Simulation summary

AgGeO$_{5}$Ta (C2/c)
functional: GGA-PBEsol
remark: doubtful
directionally averaged hole effective mass (harmonic mean): 3.929 mₑ

B$_{2}$La$_{2}$O$_{4}$SSe (Cm)
functional: LDA
directionally averaged hole effective mass (harmonic mean): 0.524 mₑ